DFT results

Hf3GeO8 (space group I-42m), (105) surface by r²SCAN => surface energy 1.66 J m-2
cubic potassium selenide (111)/hexagonal potassium phosphide (0001) interface by r²SCAN+rVV10 => work of separation 0.513 J m-2, minimum distance across the interface d_min 3.15 angstrom, interface dipole potential step ΔV 0.199 eV
trigonal neodymium oxysulfide (01-11)/tetragonal barium titanate (100) interface by r²SCAN+rVV10 => work of separation 1.75 J m-2, minimum distance across the interface d_min 1.95 angstrom, interface dipole potential step ΔV -0.794 eV
hexagonal titanium(0001)/rhombohedral cesium dichloroiodide (01-12) interface by r²SCAN+rVV10 => minimum distance across the interface d_min 2.43 angstrom, interface dipole potential step ΔV -0.799 eV
cubic zinc selenide (110) covered by cubic silver oxide (110) by r²SCAN+rVV10 with HSE06 band edges => ΔEv (Ag2O relative to ZnSe) 0.0468 eV, ΔEc (Ag2O relative to ZnSe) -1.26 eV
rhombohedral KLaTe2(10-14)/cubic boron phosphide (110) interface by r²SCAN+rVV10 => work of separation 0.762 J m-2, minimum distance across the interface d_min 2.39 angstrom, interface dipole potential step ΔV -1.32 eV
Fm-3m PbTe(100) on P-31m SrSb2O6(10-12) by r²SCAN+rVV10 => work of separation 0.631 J m-2, minimum distance across the interface d_min 2.30 angstrom, interface dipole potential step ΔV -0.677 eV
Ge0.875Sn0.125/Si0.40625Ge0.5Sn0.09375 heterostructure grown on Ge(001) by HSE06 + spin-orbit coupling => ΔEc (Si0.40625Ge0.5Sn0.09375 relative to Ge0.875Sn0.125) -0.0344 eV, ΔEv (Ge0.875Sn0.125 relative to Si0.40625Ge0.5Sn0.09375) 0.409 eV
hexagonal tungsten diselenide (0001) covered by tetragonal silver aluminum selenide (101) by r²SCAN+rVV10 with HSE06 band edges => ΔEv (AgAlSe2 relative to WSe2) -0.739 eV, ΔEc (AgAlSe2 relative to WSe2) 0.158 eV
face-centered cubic aluminum(100)/orthorhombic calcium titanate (010) interface by r²SCAN+rVV10 => minimum distance across the interface d_min 1.82 angstrom, interface dipole potential step ΔV 2.78 eV
cubic barium stannate (110) covered by cubic strontium zirconate (110), lattice match 3 by r²SCAN+rVV10 with HSE06 band edges => ΔEv (SrZrO3 relative to BaSnO3) 0.268 eV, ΔEc (SrZrO3 relative to BaSnO3) 2.53 eV
R-3 ZnPdF6(01-12) on P21/m HfSe3(001) by r²SCAN+rVV10 => work of separation 0.305 J m-2, minimum distance across the interface d_min 2.59 angstrom, interface dipole potential step ΔV 2.07 eV
In0.3125Ga0.6875As/Al0.5Ga0.5As0.75Sb0.25 on GaAs(001) by HSE06 + spin-orbit coupling => ΔEc (Al0.5Ga0.5As0.75Sb0.25 relative to In0.3125Ga0.6875As) 0.590 eV, ΔEv (In0.3125Ga0.6875As relative to Al0.5Ga0.5As0.75Sb0.25) -0.0238 eV, computed band gap Eg of In0.3125Ga0.6875As 0.878 eV, computed band gap Eg of Al0.5Ga0.5As0.75Sb0.25 1.44 eV
trigonal SrMg2N2(0001)/hexagonal yttrium fluorosulfide (0001) interface by r²SCAN+rVV10 => work of separation 0.995 J m-2, minimum distance across the interface d_min 1.94 angstrom, interface dipole potential step ΔV -2.43 eV
In0.1875Al0.0625Ga0.75As/Al0.125Ga0.875As0.75Sb0.25 heterostructure grown on GaAs(001) by HSE06 + spin-orbit coupling => ΔEc (Al0.125Ga0.875As0.75Sb0.25 relative to In0.1875Al0.0625Ga0.75As) 0.260 eV, ΔEv (In0.1875Al0.0625Ga0.75As relative to Al0.125Ga0.875As0.75Sb0.25) -0.283 eV, computed band gap Eg of In0.1875Al0.0625Ga0.75As 1.12 eV, computed band gap Eg of Al0.125Ga0.875As0.75Sb0.25 1.10 eV
rhombohedral RbNdO2(0001)/tetragonal copper gallium sulfide (101) interface, lattice match 2 by r²SCAN+rVV10 => work of separation 0.196 J m-2, minimum distance across the interface d_min 3.24 angstrom, interface dipole potential step ΔV -2.20 eV